Calculated properties

formula; symmetry; system; theory; surface energy γ [J/m^2]
TaSn2; P6222; (11-20) surface, 3.6 Å film; DFT-PBEsol; 1.18
CsCaSbBr6; P312; (11-20) face, 7.3-Å-thick slab; DFT-r2SCAN; 0.15